Simulation summary

compound	space group	case	functional	ionisation energy [eV]
ZrHfS₂Te₂	Cm, no. 8	freestanding sheet, 2-layer slab	r2SCAN+D3(BJ)-ATM+SOC	5.02